DFT results

crystal, space group, theory, result
Sc2Te3, Fddd, r²SCAN+rVV10, average partial charge on scandium by Bader partitioning 1.69 e; average partial charge on tellurium by Bader partitioning -1.13 e
orthorhombic N2PZr4, Cmcm, r²SCAN, average partial charge on zirconium by Bader partitioning 1.50 e; average partial charge on phosphorus by Bader partitioning -2.00 e; average partial charge on nitrogen by Bader partitioning -1.96 e
orthorhombic CoFr2Se2, Ibam, r²SCAN+rVV10, average partial charge on francium by Bader partitioning 0.77 e; average partial charge on cobalt by Bader partitioning 0.73 e; average partial charge on selenium by Bader partitioning -1.13 e
monoclinic As4Ni7Zr3, C2/m, r²SCAN, average partial charge on zirconium by Bader partitioning 1.67 e; average partial charge on nickel by Bader partitioning -0.23 e; average partial charge on arsenic by Bader partitioning -0.86 e
orthorhombic Ge3La2Rh, Fmmm, r²SCAN, average partial charge on lanthanum by Bader partitioning 1.56 e; average partial charge on rhodium by Bader partitioning -1.04 e; average partial charge on germanium by Bader partitioning -0.69 e
orthorhombic NiSc2Sn6, Cmmm, r²SCAN, average partial charge on scandium by Bader partitioning 1.44 e; average partial charge on nickel by Bader partitioning -0.54 e; average partial charge on tin by Bader partitioning -0.39 e
orthorhombic CuK2S4V, Fddd, r²SCAN+rVV10, average partial charge on potassium by Bader partitioning 0.84 e; average partial charge on copper by Bader partitioning 0.51 e; average partial charge on vanadium by Bader partitioning 1.56 e; average partial charge on sulfur by Bader partitioning -0.93 e
Fe2ZrAl, Fm-3m, r²SCAN, average partial charge on iron by Bader partitioning -1.01 e; average partial charge on zirconium by Bader partitioning 1.23 e; average partial charge on aluminum by Bader partitioning 0.78 e
orthorhombic B4Fe2Rh3Y2, Fmmm, r²SCAN, average partial charge on yttrium by Bader partitioning 1.74 e; average partial charge on iron by Bader partitioning 0.19 e; average partial charge on rhodium by Bader partitioning -0.82 e; average partial charge on boron by Bader partitioning -0.35 e
K2FeCl4, P21, r²SCAN+U+rVV10, average partial charge on potassium by Bader partitioning 0.87 e; average partial charge on iron by Bader partitioning 1.29 e; average partial charge on chlorine by Bader partitioning -0.76 e
hexagonal CsCuP2Rb4, P63/mmc, r²SCAN+rVV10, average partial charge on cesium by Bader partitioning 0.65 e; average partial charge on rubidium by Bader partitioning 0.70 e; average partial charge on copper by Bader partitioning -0.18 e; average partial charge on phosphorus by Bader partitioning -1.63 e
K5Na(S2O6)2Cl2, P4/mnc, r²SCAN, average partial charge on potassium by Bader partitioning 0.89 e; average partial charge on sodium by Bader partitioning 0.89 e; average partial charge on sulfur by Bader partitioning 3.29 e; average partial charge on chlorine by Bader partitioning -0.83 e; average partial charge on oxygen by Bader partitioning -1.41 e
tetragonal AmCu2F8Na, I422, r²SCAN+U, average partial charge on sodium by Bader partitioning 0.92 e; average partial charge on copper by Bader partitioning 1.41 e; average partial charge on americium by Bader partitioning 2.36 e; average partial charge on fluorine by Bader partitioning -0.76 e
hexagonal Ge3LaW, P63/mmc, r²SCAN, average partial charge on lanthanum by Bader partitioning 1.53 e; average partial charge on tungsten by Bader partitioning 0.35 e; average partial charge on germanium by Bader partitioning -0.63 e
hexagonal AuK5P2, P63/mmc, r²SCAN+rVV10, average partial charge on potassium by Bader partitioning 0.73 e; average partial charge on gold by Bader partitioning -0.75 e; average partial charge on phosphorus by Bader partitioning -1.45 e
hexagonal AgO2Sc, P63/mmc, r²SCAN, average partial charge on silver by Bader partitioning 0.52 e; average partial charge on scandium by Bader partitioning 2.09 e; average partial charge on oxygen by Bader partitioning -1.31 e